With r²SCAN+rVV10, we obtain for TiO₂-terminated tetragonal SrTiO₃(001), initially clean, with 2.5 HBr nm⁻² adsorbed (surface unit cell of 1.21 nm²) (remark: a rebuilt layer, which a real surface needn't reach; from a provisional projection) a mean ICOHP per Br–Ti bond, added Br with 1 Ti neighbours of -3.55 eV and an avg. Br-Ti bond order from ICOBI, added Br on 1 Ti of 0.75.